Computed values

With HSE06 on r2SCAN geometries, we obtain for an O atom (bonded to 2 In, 1 Ga and 1 Zn; 3.60 Å from the defect) at an O vacancy holding two H (charge +2; as one H on metal and a hydroxyl; the missing O was bonded to 2 In and 1 Ga; nearest metals Ga at 1.8 Å, In at 2.1 Å, In at 3.0 Å, Ga at 3.7 Å and Ga at 3.7 Å) in amorphous InGaZnO4 (remark: such values missed their lab check; a learned potential made the glass) a ¹⁷O C_Q of 3.07 MHz.